Compound & Space group & Theory & Volume [Å³ per atom] \\
\hline
Cs$_3$Ge$_2$BO$_7$ & #15 & r²SCAN & 18.3 \\
Y$_2$Sc$_4$S$_9$ (yttrium scandium sulfide) & #165 & r²SCAN & 22.5 \\
Cu$_3$MgV$_4$O$_{14}$ (copper magnesium vanadium oxide) & #1 & r2SCAN+U & 13.4 \\
BeGaAlSe$_4$ (beryllium gallium aluminum selenide) & #82 & r²SCAN & 22.4 \\
intermetallic Ba$_2$Pd$_2$Zn$_3$ & #12 & r²SCAN & 23.6 \\
La$_2$Al$_3$Ge (lanthanum aluminum germanide) & #25 & r²SCAN & 24.6 \\
CsK$_3$Se$_2$ (cesium potassium selenide) & #26 & r2SCAN+rVV10 & 35.5 \\
WCo6Al5 & Cmmm & r²SCAN & 11.9 \\
intermetallic Mg$_2$TiIr$_2$ & #65 & r²SCAN & 17.2 \\
intermetallic Ba$_2$Ag$_3$In & #8 & r²SCAN & 29.2 \\
CuMn$_3$O$_8$ (copper manganese oxide) & #166 & r2SCAN+U+rVV10 & 10.3 \\
CaNiAs (calcium nickel arsenide) & #187 & r²SCAN & 19.3 \\